monoclinic IrSnS [P2_1/c]; DFT-r2SCAN; CBM effective mass: 1.52 mₑ
tetragonal CaMgPb2P4 [I-4], (3+3) SL; DFT-PBEsol; CBM effective mass: 0.13 mₑ
trigonal MgZnS2 [P3m1], (1+1) SL; WC; CBM effective mass: 0.19 mₑ
triclinic LaBrClI [P-1], (2+2) SL; SCAN+rVV10 (remark: doubtful); CBM effective mass: 3.29 mₑ